Calculated properties

- N vacancy near the interface of SiO2 on Si3N4 (model 2), z = 0.0 Å into amorphous Si3N4, with z = 0 at interface 1: DFT-r2SCAN (remark: one site in one model; the glass itself may hold the carrier; its rebonding leaves an atom further out short of a bond; the same calculation in HSE06 missed its lab check) (+1/0) charge transition level above the VBM of amorphous Si3N4 0.77 eV